| compound | space group | case | functional | remark | result |
|---|---|---|---|---|---|
| monoclinic TaNbN2 | Pm, no. 6 | Va_{Ta}⁰ defect (site 3 of 3), 24-atom supercell, referenced to the pure elements | LDA | doubtful: it includes the strain energy of another functional's geometry | defect formation energy 5.17 eV |
| orthorhombic PdSi (palladium monosilicide) | Pmmn, no. 59 | (001) surface plane, 20.0 Å slab | WC | - | electronic density of states near the Fermi level (within about 0.2 eV) 0.203 states/eV per atom |